Ag1 Al6 Ti1 in P4/mmm / PET-OMAD-S (machine-learned potential) / volume 15.9 Å³ per atom